Simulation summary

Si(110), with one H on each top Si atom versus amorphous SiO2 with 4.1 OH per nm², initial uptake of BCl3 with no inhibitor, precursor at 10 Pa
functional: transition-state theory on r2SCAN+rVV10 (no better than guessing on published processes)
remark: this method missed its lab check on sticking probabilities; first steps on ideal surfaces, not a film's selectivity; one patch of a glass that a learned potential made; the limits are for a further step that takes 1 s or no time; the slab has a lower form; this approach missed its lab check on selectivity
lower limit of log10 of the uptake rate on H-terminated Si(110) over that on SiO2 (400 °C): -16.1
lower limit of log10 of the uptake rate on H-terminated Si(110) over that on SiO2 (500 °C): -14.0
lower limit of log10 of the uptake rate on H-terminated Si(110) over that on SiO2 (600 °C): -12.4
upper limit of log10 of the uptake rate on H-terminated Si(110) over that on SiO2 (400 °C): -9.7
upper limit of log10 of the uptake rate on H-terminated Si(110) over that on SiO2 (500 °C): -8.5
upper limit of log10 of the uptake rate on H-terminated Si(110) over that on SiO2 (600 °C): -7.5